In<sub>4</sub>Al<sub>2</sub>NP<sub>5</sub> (Pm) was studied in GFN1-xTB (tight binding), where its volume per atom equals 23.0 A^3/atom.